DFT results

monoclinic BaCaZn [C2/m], (010) slab, film 8.9 angstroms in thickness
functional: r2SCAN+SOC
remark: doubtful: it includes the strain energy of another functional's geometry
surface energy σ: 0.45 J/m2

hexagonal AlTiSiN [P6<sub>3</sub>mc], (10-10) slab, film 4.9 angstroms in thickness
functional: PBEsol
remark: doubtful: the cells may differ in a second way, such as a distortion that only some of them made, so their differences needn't come from the stated change
surface energy σ: 1.43 J/m2

monoclinic Mg<sub>6</sub>SSe<sub>5</sub> [C2/m], (010) slab, film 5.7 angstroms in thickness
functional: r²SCAN
surface energy σ: 0.92 J/m2

Ca2Mn2P2N [C2/m], (010) surface, 7.4 Å film
functional: MACE-MPA-0 (machine-learned potential)
surface energy σ: 1.29 J/m2

tetragonal RhPd<sub>2</sub>Cu<sub>5</sub> [I4/mmm], (100) slab, film 3.8 angstroms in thickness
functional: PBEsol
surface energy σ: 1.93 J/m2

monoclinic OsBiSe [P2<sub>1</sub>/c], (010) slab, film 6.4 angstroms in thickness
functional: rev-vdW-DF2
remark: doubtful: it includes the strain energy of another functional's geometry
surface energy σ: 1.05 J/m2

tetragonal Y<sub>2</sub>NiIn [P4/mmm], (110) slab, film 7.2 angstroms in thickness
functional: r²SCAN
surface energy σ: 1.07 J/m2

tetragonal MgMnSi [P4/nmm], (100) slab, film 3.8 angstroms in thickness
functional: PBEsol
surface energy σ: 1.71 J/m2

Ti3Zn2Ga [P4/mmm], (110) surface, 7.9 Å film
functional: LDA
remark: doubtful: it includes the strain energy of another functional's geometry
surface energy σ: 1.97 J/m2

trigonal Cd<sub>2</sub>ZnS<sub>2</sub>Te [P3m1], (11-20) slab, film 10.4 angstroms in thickness
functional: r2SCAN+D3(BJ)
surface energy σ: 0.31 J/m2

monoclinic BaMnAs<sub>2</sub>O<sub>8</sub> [C2/m], (100) slab, film 4.0 angstroms in thickness
functional: r2SCAN+rVV10
remark: not the ground state
surface energy σ: 1.60 J/m2

Pt2GaSi [P21/m], (001) surface, 18.7 Å film
functional: HSE06
remark: doubtful: it includes the strain energy of another functional's geometry
surface energy σ: 1.41 J/m2

trigonal Nb<sub>2</sub>CuCS<sub>2</sub> [P3m1], (11-20) slab, film 8.3 angstroms in thickness
functional: LDA
remark: doubtful: it includes the strain energy of another functional's geometry
surface energy σ: 1.87 J/m2

Pt4CuGa [C2/m], (100) surface, 16.5 Å film
functional: vdW-DF2
remark: doubtful: it includes the strain energy of another functional's geometry
surface energy σ: 1.18 J/m2

orthorhombic dicalcium plumbide [Pnma], (100) slab, film 11.0 angstroms in thickness
functional: LDA
remark: doubtful: it includes the strain energy of another functional's geometry
surface energy σ: 0.74 J/m2

trigonal CoAu<sub>2</sub>CuSn<sub>4</sub> [P3m1], (11-20) slab, film 6.2 angstroms in thickness
functional: PET-OMat-S (machine-learned potential)
surface energy σ: 0.75 J/m2

HfTaNb2C4 [R3m], (11-20) surface, 6.3 Å film
functional: HSE06
remark: doubtful: it includes the strain energy of another functional's geometry
surface energy σ: 3.56 J/m2

hexagonal MoRu<sub>2</sub> [P6<sub>3</sub>/mmc], (0001) slab, film 19.6 angstroms in thickness
functional: HSE06
remark: doubtful: it includes the strain energy of another functional's geometry
surface energy σ: 2.12 J/m2

orthorhombic TaNbMo<sub>2</sub> [Cmm2], (010) slab, film 9.2 angstroms in thickness
functional: HSE12
remark: doubtful: it includes the strain energy of another functional's geometry
surface energy σ: 2.86 J/m2

hexagonal MgNi<sub>3</sub> [P6<sub>3</sub>/mmc], (0001) slab, film 6.2 angstroms in thickness
functional: LDA
surface energy σ: 1.96 J/m2

orthorhombic LaRhGe<sub>2</sub> [Cmcm], (001) slab, film 6.5 angstroms in thickness
functional: PBEsol
surface energy σ: 1.22 J/m2

tetragonal LaRhPdSi<sub>2</sub> [I-4m2], (100) slab, film 6.2 angstroms in thickness
functional: AM05
remark: doubtful: it includes the strain energy of another functional's geometry
surface energy σ: 1.61 J/m2

triclinic zinc metatitanate [P-1], (010) slab, film 9.7 angstroms in thickness
functional: HSE06
surface energy σ: 0.61 J/m2

orthorhombic MgCdSSe [Pmc2<sub>1</sub>], (010) slab, film 14.4 angstroms in thickness
functional: HSE06
surface energy σ: 0.35 J/m2